{"compound": "Cl diffusion along the Σ3(111)[1-10] symmetric tilt GB in bcc W", "method": "RPBE", "remark": "the same calculation in r2SCAN missed its lab check", "activation energy for migration of the Cl interstitial or interstitialcy along [1-10] [eV]": 1.47, "activation energy for migration of the Cl interstitial or interstitialcy along [11-2] [eV]": 1.47}
{"compound": "Cl diffusion along the Σ3(112)[1-10] symmetric tilt GB in bcc Mo", "method": "RPBE", "remark": "the same calculation in r2SCAN missed its lab check", "activation energy for migration of the Cl interstitial or interstitialcy along [1-10] [eV]": 1.06, "activation energy for migration of the Cl interstitial or interstitialcy along [11-1] [eV]": 1.07}